| formula | symmetry | case | functional | remark | E_f [eV per atom] | measured |
|---|---|---|---|---|---|---|
| InGaAl2Sb4 | Pm | - | DFT (LDA) | - | -0.1 | - |
| Sr₂PbSnO₆ | C2/m, monoclinic | - | LAK | doubtful: it includes the strain energy of another functional's geometry | -2.2 | - |
| Cd4TeSSe2 | Cm | - | DFT-r2SCAN | - | -0.7 | - |
| SnMoS₄ | Cm, monoclinic | sheet, thickness 1 layer | DFT (LDA) | - | -0.5 | - |
| GeSn₂N₄ | Pm, monoclinic | - | RPBE | doubtful: it includes the strain energy of another functional's geometry | 0.4 | - |
| PdTa₂Se₅ | Cmcm, orthorhombic | - | optB86b-vdW | doubtful: it includes the strain energy of another functional's geometry | -0.7 | - |
| VCrBr6 | - | sheet | WC | doubtful: it includes the strain energy of another functional's geometry | -1.0 | - |
| Al₃P₂As | Cm, monoclinic | - | PET-MAD-S 1.6+D3(BJ) (machine-learned potential) | - | -0.7 | - |
| AlGa3P4 | P-43m | - | DFT-PBEsol | - | -0.4 | - |
| K₄SnI₆ | Pbam, orthorhombic | - | DFT-PBE | doubtful: it includes the strain energy of another functional's geometry | -1.3 | - |
| NbMoReS₆ | Cm, monoclinic | - | r2SCAN+D3(BJ)-ATM | - | -1.1 | - |
| Ni2AuInBi | P3m1 | - | SevenNet-0 (machine-learned potential) | - | 0.0 | - |
| ordered Ge₀.₅Si₀.₅O₂ | Cc, monoclinic | - | DFT-PBE | - | -2.2 | - |
| B27-TiB | - | - | DFT-PBE | - | -0.8 | formation enthalpy -160 kJ/mol (298 K) |
| VNiF | R3m | - | DFT-PBE | - | -1.0 | - |
| Mn₂Sb | P4/nmm, tetragonal | - | MACE-MPA-0 (machine-learned potential) | not the ground state | 0.0 | formation enthalpy -7.8 kcal/mol (298 K) |
| beta-ZrSi | Cmcm, orthorhombic | - | DFT (LDA) | doubtful: it includes the strain energy of another functional's geometry | -1.0 | ZrSi (orthorhombic): formation enthalpy -35.4 kcal/mol |
| Sc2AlN3 | P21/m | - | r2SCAN+D3(BJ)-ATM | doubtful: it includes the strain energy of another functional's geometry | -1.9 | - |
| Ga3TeSe2 | - | sheet | DFT-r2SCAN | doubtful: it includes the strain energy of another functional's geometry | -0.6 | - |
| anticotunnite Na₂S | - | - | PET-OMAD-S (machine-learned potential) | - | -1.0 | Na2S (cubic, Fm-3m): formation enthalpy -372 kJ/mol (298 K) |
| ordered Mg₃As₀.₅P₁.₅ | R3̄m, rhombohedral | - | DFT-PBEsol | - | -0.5 | - |
| In₃Ga₂Al₂As₇ | R3m, rhombohedral | - | DFT-PBEsol | - | -0.3 | - |
| Ba₂SrZrTi₂O₉ | P3̄m1, trigonal | - | DFT-PBEsol | - | -3.3 | - |
| Bi2Te3-type In₂Te₃ | R3̄m, rhombohedral | sheet, thickness 1 layer | r2SCAN+D3(BJ) | doubtful: it includes the strain energy of another functional's geometry | -0.3 | - |
| In₃GaSe₃S₃ | P1, triclinic | - | DFT-PBE | - | -0.5 | - |
| Ti₂CoCuSb₂ | R3m, rhombohedral | - | DFT-r2SCAN | doubtful: it includes the strain energy of another functional's geometry | -0.3 | - |
| NbSbF | R3m, rhombohedral | - | PET-MAD-S 1.6 (machine-learned potential) | - | -1.2 | - |
| millerite (NiS) | R3m | - | MACE-MPA-0 (machine-learned potential) | - | -0.4 | formation enthalpy -82 kJ/mol (millerite, 298.15 K) |
| Ga6Te2Se3S | - | sheet | DFT-PBEsol | doubtful: it includes the strain energy of another functional's geometry | -0.5 | - |
| IrTeSe | Cm | - | PET-OMat-S (machine-learned potential) | - | -0.3 | - |
| W₃Cr₂MoN₆ | R3, rhombohedral | - | DFT-r2SCAN | - | -0.4 | - |
| MnReS4 | P-1 | sheet, 1 layer | vdW-DF-C09 | doubtful: it includes the strain energy of another functional's geometry | -0.7 | - |